Pt(CH3)2F4···Al(CH3)2F product complex formed by gas-phase ligand exchange between Pt(CH3)F5 and Al(CH3)3, on the triplet surface | PW6B95-D3(BJ)//ωB97X-D3(BJ) (remark: not checked against measurements; a species has a lower, rearranged form; strong spin-orbit coupling is left out; a species is a high-lying triplet, not what would really form) | H_rel (298 K, separated reactants as zero) -623.3 kJ mol⁻¹
reactant complex for gas-phase abstraction from RhH(PF3)4 by NH2 to give Rh(PF3)4 and NH3, 2S+1 = 2 | r2SCAN-D4//ωB97X-D3(BJ) (remark: not checked against measurements) | H_rel (298 K, separated reactants as zero) -5.6 kJ mol⁻¹
intermediate in the gas-phase ligand metathesis Nb(CH3O)5 + AlCl3 → Nb(CH3O)4Cl + Al(CH3O)Cl2, spin multiplicity 1, containing both the breaking and the forming bonds | PBE0-D3(BJ)//ωB97X-D3(BJ) (remark: not checked against measurements) | H_rel (298 K, separated reactants as zero) -207.1 kJ mol⁻¹
reactant-side complex (gas-phase ligand exchange, HfCl4 + In(CH3)3 → Hf(CH3)Cl3 + In(CH3)2Cl), singlet state | r2SCAN-D4//ωB97X-D3(BJ) (remark: not checked against measurements) | H_rel (298 K, separated reactants as zero) -29.6 kJ mol⁻¹
reactant complex of the gas-phase oxidative addition Ir(C2H4)Cp + HBr → IrH(C2H4)CpBr, singlet state | ωB97M-V//ωB97X-D3(BJ) (remark: not checked against measurements) | H_rel (298 K, separated reactants as zero) -62.0 kJ mol⁻¹
the reactant complex of the gas-phase protolysis Zr(NH2)F3 + NH3 → Zr(NH2)2F2 + HF, singlet | r2SCAN-D4//ωB97X-D3(BJ) (remark: not checked against measurements) | H_rel (298 K, separated reactants as zero) -82.1 kJ mol⁻¹
the product complex of the gas-phase ligand exchange PtH(CH3)2Cp + AlH3 → PtH2(CH3)Cp + AlH2(CH3), singlet | ωB97M-V//ωB97X-D3(BJ) (remark: not checked against measurements) | H_rel (298 K, separated reactants as zero) -114.1 kJ mol⁻¹
reactant complex of the gas-phase protolysis WH2Cp2 + HBr → WH2CpBr + CpH, singlet state | r2SCAN-D4//ωB97X-D3(BJ) (remark: not checked against measurements) | H_rel (298 K, separated reactants as zero) -39.3 kJ mol⁻¹
the reactant complex of the gas-phase protolysis Ru(NH2)2Cl2 + NH3 → Ru(NH2)3Cl + HCl, singlet | PBE0-D3(BJ)//ωB97X-D3(BJ) (remark: not checked against measurements) | H_rel (298 K, separated reactants as zero) -132.9 kJ mol⁻¹
Hf(CH3)Cl3···In(CH3)2Cl product complex formed by gas-phase ligand exchange between HfCl4 and In(CH3)3, singlet state | ωB97M-V//ωB97X-D3(BJ) (remark: not checked against measurements) | H_rel (298 K, separated reactants as zero) -73.8 kJ mol⁻¹
product complex for the gas-phase protonolysis reaction TaH3(CH3O)2 + H2 → TaH4(CH3O) + CH3OH, singlet state | PW6B95-D3(BJ)//ωB97X-D3(BJ) (remark: not checked against measurements) | H_rel (298 K, separated reactants as zero) 119.4 kJ mol⁻¹
the reactant complex of the gas-phase ligand exchange MoO(CH3)Cl3 + Al(CH3)3 → MoO(CH3)2Cl2 + Al(CH3)2Cl, singlet | PBE0-D3(BJ)//ωB97X-D3(BJ) (remark: not checked against measurements) | H_rel (298 K, separated reactants as zero) -35.2 kJ mol⁻¹